First-principles data

Task: estimate the rev-vdW-DF2 result for the band of the umbrella of CH3 bonded to Si (3 modes per cell) at the reacting site after the step N-H* + SiMe3(NMe2) → N-SiMe3* + HNMe2 on (2×1)-reconstructed Si(100) surface with each dimer capped by one NH2 and one H and all NH2 on the same side of the row (1.2 nm² supercell) (remark: not checked against measurements; the product may have lower forms).
Answer: infrared intensity (per cell, field normal to the surface) 20 km/mol

Q: What does rev-vdW-DF2 give for the band of the bend of OH bonded to Si (mixed with the bend of CH bonded to two C and Ru; 2 modes per cell) at the reacting site after the step O-H* + Ru(EtCp)(dmpd) → O-Ru(EtCp)* + Hdmpd (dmpd = 2,4-dimethylpentadienyl) on α-cristobalite SiO2(101) with 4.9 single silanols per nm² (1.6 nm² cell) (remark: not checked against measurements; the product may have lower forms)?
A: The infrared intensity (per cell, field normal to the surface) is 28 km/mol.